Computed values

Crystal, Symmetry, Functional, Cell volume per atom [Å^3/atom]
Ni2PtCu3, R-3m, DFT-r2SCAN, 11.9
Pd2Au5Al, Pbam, DFT-r2SCAN, 16.5